When SnGa$_2$Ni$_2$ [P$\bar{3}$m1, trigonal] is calculated with DFT-LDA, the E$_f$ is -0.32 eV per atom.

When cotunnite-type CaCl$_2$ is calculated with DFT-LDA (remark: doubtful: it includes the strain energy of another functional's geometry), the E$_f$ is -2.61 eV per atom. Experiment gives CaCl2 (hydrophilite, Pnnm) a formation enthalpy of -795.8 kJ/mol (298.15 K).

When SrAg2GeS2Se2 [C2] is calculated with r2SCAN meta-GGA, the E$_f$ is -0.85 eV per atom.

When ordered Cd$_{0.2}$Hg$_{0.8}$Se$_{0.2}$Te$_{0.8}$ [R3m, rhombohedral] is calculated with DFT-LDA, the E$_f$ is -0.18 eV per atom.

When Ba2Zn4Al2SiGe [Amm2] is calculated with r2SCAN meta-GGA, the E$_f$ is -0.33 eV per atom.

When SrCO$_3$ [Ama2, orthorhombic] is calculated with DFT-LDA (remark: doubtful: it includes the strain energy of another functional's geometry), the E$_f$ is -2.50 eV per atom. When SrCO3 (Pnma) is measured, the formation enthalpy is -1218.4 kJ/mol (298 K).

We ran vdW-DF3-opt1 on Al$_3$Ga$_2$AgMg$_3$ [P$\bar{6}$2m, hexagonal] and found that its E$_f$ is -0.15 eV per atom.

We ran HSE06 hybrid DFT on Ni2AuIn [P4/mmm] and found that its E$_f$ is -0.12 eV per atom.

We ran MACE-MPA-0 (machine-learned potential) on PdAu$_2$ [I4/mmm, tetragonal] and found that its E$_f$ is -0.06 eV per atom.

When Mn$_2$OSe [I$\bar{4}$2d, tetragonal] is calculated with DFT-LDA (remark: not the ground state; doubtful: it includes the strain energy of another functional's geometry), the E$_f$ is -0.41 eV per atom.

When AlVTiN [P$\bar{6}$m2, hexagonal] is calculated with r2SCAN meta-GGA, the E$_f$ is -1.08 eV per atom.

When Zn2PbO4 [Fd-3m] is calculated with r2SCAN meta-GGA, the E$_f$ is -1.30 eV per atom.